Calculated properties

Compound & Space group & System & Method & Vacancy-induced Δμ_tot [μ_B] \\
\hline
Li2HfWO6 & R3 & neutral O vacancy & DFT-r2SCAN & 0.00 \\